| compound | space group | functional | result |
|---|---|---|---|
| Ca3NF3 | Pm-3m | r2SCAN meta-GGA | electrons per atom (filled shells, N 2p) 5.0; band centre from the valence band top (filled shells, N 2p) -1.05 eV; electrons per atom (filled shells, F 2p) 5.8; band centre from the valence band top (filled shells, F 2p) -6.06 eV |
| CuPd3O6 | R3 | r2SCAN meta-GGA | energy of formation -0.47 eV per atom |
| Rb3OI | P6_3/mmc | r2SCAN+rVV10 | energy of formation -1.39 eV per atom |
| Pd6CuGa2 | P4_2/mnm | r2SCAN meta-GGA | quadrupole coupling size (Ga) 6.84 MHz; highest NQR line (Ga) 3.46 MHz |